Calculated properties

lanthanum yttrium scandium phosphide LaY₂ScP₄ (Imma, no. 74), -0.75% biaxial strain parallel to (001); PET-OMAD-S (machine-learned potential); energy relative to the unstrained cell 1.190 meV/atom; mean in-plane stress, positive in tension -1.161 GPa
Si₅Ge₆C (P3m1, no. 156), [0001] axis strained uniaxially by -0.75%; GFN1-xTB (tight binding); energy relative to the unstrained cell 0.487 meV/atom; uniaxial stress, positive in tension -0.973 GPa
magnesium gold indium sulfide Mg₂AuInS₄ (I-42m, no. 121), +2% biaxial strain parallel to (001); PET-MAD-S 1.6 (machine-learned potential); energy relative to the unstrained cell 2.669 meV/atom; mean in-plane stress, positive in tension 0.909 GPa
monoclinic NbTe2 (C2/m), +2.25% uniaxial strain along [010], other dimensions held; SevenNet-l3i5 (machine-learned potential); energy relative to the unstrained cell 2.527 meV/atom; uniaxial stress, positive in tension 1.246 GPa